Computed values

We ran r²SCAN on Ta3Mo2 (space group I4/mmm, #139) and found that its volume-normalised absorption cross-section of a small spherical particle in water over 400–700 nm is 12 μm²/μm³ and its volume-normalised absorption cross-section of a small spherical particle in water over 700–1350 nm is 5.2 μm²/μm³.
When Ba3SrZn8 (space group P3m1) is calculated with r²SCAN, the volume-normalised absorption cross-section of a small spherical particle in water over 400–700 nm is 17 μm²/μm³ and the volume-normalised absorption cross-section of a small spherical particle in water over 700–1350 nm is 5.2 μm²/μm³.